First-principles data

hydroxyl-terminated wurtzite ZnO(0001) with bridging OH at a surface density of 5.6 nm⁻², Zn atom (in HOZn; bonded to O, and to 2 O of the surface) of the adsorbed product of the step O-ZnEt* + H2O → O-Zn(OH)* + C2H6 (earlier: ZnEt2 binds at O-H and loses Et as C2H6), adsorbate coverage of 0.92 per nm² by r2SCAN+rVV10 (remark: the slab has an unscreened polarization field; the product may have lower forms) => Zn-O bond distance 1.95 Å, shortest Zn–O bond length to the surface 1.85 Å, Zn-O bond length to surface (max) 1.92 Å, vertical distance above the highest heavy atom of the adsorbate-free surface 0.8 Å